| formula | space group | system | functional | calculated VBM–CBM gap [eV] |
|---|---|---|---|---|
| tetragonal HfZrN<sub>2</sub> | No. 123 | ε<sub>biax</sub> = -1% in the (001) plane | WC | 0.00 |